Calculated properties

1. Ruddlesden–Popper NaLaTiO₄: DFT (r2SCAN) formation energy -3.24 eV per atom
2. Sr4CaGaSi2 in I4/mcm: DFT (r2SCAN) formation energy -0.47 eV per atom